First-principles data

NbTaTiC3 (space group P4mm)
functional: DFT-r2SCAN
DOS near EF (about ±0.4 eV): 0.302 states/eV per atom

NiCu2Y6Mg3 (space group Cmmm)
functional: DFT-HSE06
DOS near EF (about ±0.4 eV): 0.561 states/eV per atom

Cu2CaSi2N (space group Fmmm)
functional: DFT (LDA)
DOS near EF (about ±0.4 eV): 0.279 states/eV per atom

Hf4Si2AsPTe4 (space group I-42m)
functional: DFT (LDA)
DOS near EF (about ±0.4 eV): 0.242 states/eV per atom

ordered NbAs0.125P0.875 (space group Cmm2), +1.6% biaxial strain in the (010) plane, other dimensions held
functional: DFT-r2SCAN
DOS near EF (about ±0.4 eV): 0.245 states/eV per atom
strain energy per atom: 10.63 meV atom⁻¹
direction-averaged in-plane stress σip (positive for tension): 6.334 GPa

Ta3W6Nb2Mo (space group Immm)
functional: r2SCAN+D3(BJ)-ATM+SOC
DOS near EF (about ±0.4 eV): 0.583 states/eV per atom
mixing enthalpy with respect to Immm TaW2Mo and Immm TaW2Nb: -5.953 meV atom⁻¹

Nb4TeS (space group Imma)
functional: rev-vdW-DF2
DOS near EF (about ±0.4 eV): 0.629 states/eV per atom

BaSrPd2Ge6 (space group Amm2)
functional: DFT-PBEsol
DOS near EF (about ±0.4 eV): 0.338 states/eV per atom
shear modulus (VRH average): 38.43 GPa
VRH-averaged elastic modulus E: 99.49 GPa
frequency of the highest optical mode at Γ in the computed cell: 225.7 1/cm
mixing enthalpy with respect to I4mm BaPdGe3 and I4mm SrPdGe3: 1.340 meV atom⁻¹
Hill-averaged Poisson ratio: 0.295

Mg2OsRuO8 (space group P2)
functional: r2SCAN+SOC
remark: doubtful
DOS near EF (about ±0.4 eV): 0.322 states/eV per atom
maximum spin magnetic moment on a single atom: 1.697 μ_B
maximum magnitude of the site-projected orbital moment: 0.080 μ_B

Sn2WZrS8 (space group C2/m)
functional: BEEF-vdW
DOS near EF (about ±0.4 eV): 0.382 states/eV per atom

PtSiGe (space group Pmn2_1)
functional: WC
DOS near EF (about ±0.4 eV): 0.368 states/eV per atom

InPt2MgBa (space group F222)
functional: DFT-PBEsol
DOS near EF (about ±0.4 eV): 0.479 states/eV per atom

V6Cr3Mo (space group Amm2)
functional: DFT-r2SCAN
DOS near EF (about ±0.4 eV): 1.142 states/eV per atom
frequency of the highest optical mode at Γ in the computed cell: 311.1 1/cm
mixing enthalpy with respect to I4/mmm V3Cr2 and I4/mmm V3Mo2: 16.56 meV atom⁻¹

Al2Mo3V3C4 (space group P3m1), on the lattice of Ta3Mo3Al2C4
functional: DFT-PBEsol
DOS near EF (about ±0.4 eV): 0.753 states/eV per atom

Ag6TeSe6 (space group R-3m)
functional: DFT-r2SCAN
DOS near EF (about ±0.4 eV): 0.426 states/eV per atom

Sb3Al3N2As4 (space group P3m1)
functional: revTPSS
DOS near EF (about ±0.4 eV): 0.341 states/eV per atom

ordered SrScIn0.75Ga0.25 (space group I4mm), +2% uniaxial strain along [110]
functional: DFT-PBEsol
DOS near EF (about ±0.4 eV): 0.762 states/eV per atom
strain energy per atom: 1.280 meV atom⁻¹
axial stress under uniaxial loading (tensile positive): 0.934 GPa

ordered Si0.625Ge0.375 (space group P1)
functional: GFN1-xTB (tight binding)
DOS near EF (about ±0.4 eV): 0.189 states/eV per atom
frequency of the highest optical mode at Γ in the computed cell: 383.3 1/cm
mixing energy relative to Si and Ge in the Ia-3 structure: -79.30 meV atom⁻¹

ordered In0.75Ga0.25P0.25Sb0.75 (space group Amm2)
functional: r2SCAN+D3(BJ)
DOS near EF (about ±0.4 eV): 0.093 states/eV per atom

AlInB2Sb3P (space group Pmm2)
functional: BLYP
DOS near EF (about ±0.4 eV): 0.217 states/eV per atom

Ag8BC3 (space group Pm-3m)
functional: mBEEF
DOS near EF (about ±0.4 eV): 0.484 states/eV per atom

Rh2GaSi2 (space group C2/m)
functional: DFT-HSE06
DOS near EF (about ±0.4 eV): 0.197 states/eV per atom

BiIn2WO8 (space group Cmmm)
functional: DFT-HSE06
DOS near EF (about ±0.4 eV): 0.095 states/eV per atom

Ir6Zn3ZrAl2 (space group Immm), +0.75% biaxial strain in the (100) plane
functional: BLYP
DOS near EF (about ±0.4 eV): 0.243 states/eV per atom